{"formula": "hexagonal CoCu3", "sg": "No. 187", "xc": "PBEsol", "total magnetic moment per atom [μ_B/atom]": 0.37}
{"formula": "Ir2InO6", "sg": "P-31m", "case": "(11-20) surface, 10.2 Å film", "xc": "PBEsol", "remark": "doubtful: the cells may differ in a second way, such as a distortion that only some of them made, so their differences needn't come from the stated change", "total magnetic moment per atom [μ_B/atom]": 0.00}